r²SCAN gives a neutral Si vacancy (site 1 of 3) in MoSi3C4 (P3m1) (32-atom cell) (remark: doubtful: the average over energy may be far from the value at the Fermi level itself, and can even change the other way) a density of states within about 0.4 eV of the Fermi level of 0.258 states/eV per atom. GGA-PBEsol gives Hf2TaC3 (P-3m1) a volume of 11.7 Å³/atom. GGA-PBEsol gives Ga substituting for Si in Si4GeC3 (P-43m) (1 in 16) a substitution energy of 0.93 eV. GGA-PBEsol predicts that a CSi3(11-20) slab (R3m, #160) (thickness t = 6.8 Å) has a surface energy of 1.19 J/m2.